Computed values

Crystal & System & Functional & Remark & Mean Br-Ga ICOHP (added Br bonded to 1 Ga) [eV] & Mean Br-Ga bond order ICOBI (added Br bonded to 1 Ga) \\
\hline
a rearranged form of bare β-Ga2O3(010), after adsorbing 0.7 HBr per nm² & 1.37 nm² cell & r2SCAN+rVV10 & from a provisional projection & -6.34 & 0.89 \\